Simulation summary

trinickel silicide (Ni3Si) (space group #221), potassium diffusing by the vacancy mechanism, on Ni's site, paired with a vacancy of Ni | DFT-r2SCAN | Bader charge of K (at the transition state) 0.46 e | magnetic moment of K (at the transition state) 0 μB | relaxation volume (at the transition state) 14.8 Å³ | shortest K-Ni distance (at the transition state) 2.47 Å | shortest K-Si distance (at the transition state) 2.72 Å
dinickel silicide (Ni2Si) (space group #62), potassium diffusing by the vacancy mechanism, on Ni's site, paired with a vacancy of Ni, axes b < a < c | DFT-r2SCAN (remark: in the lowest pair an atom of Si has filled the Ni vacancy and left its own site empty) | Bader charge of K (in the lowest state) 0.57 e | magnetic moment of K (in the lowest state) 0 μB | relaxation volume (in the lowest state) 11.9 Å³ | shortest K-Ni distance (in the lowest state) 2.50 Å | shortest K-Si distance (in the lowest state) 2.97 Å
nickel monosilicide (NiSi) (space group #62), potassium diffusing by the vacancy mechanism, on Si's site, paired with a vacancy of Si, axes b < a < c | DFT-r2SCAN | Bader charge of K (at the transition state) 0.59 e | magnetic moment of K (at the transition state) 0 μB | relaxation volume (at the transition state) 10.4 Å³ | shortest K-Ni distance (at the transition state) 2.55 Å | shortest K-Si distance (at the transition state) 2.82 Å
an extra K atom in amorphous Pd80Si20, relaxed from the largest voids, mean over sites | DFT-r2SCAN (remark: a learned potential made the glass) | Bader charge of K (at the easiest hop's saddle) 0.65 e | Bader volume of K (at the easiest hop's saddle) 14.1 Å³ | magnetic moment of K (at the easiest hop's saddle) 0 μB | distance from K to its nearest atom (at the easiest hop's saddle) 2.71 Å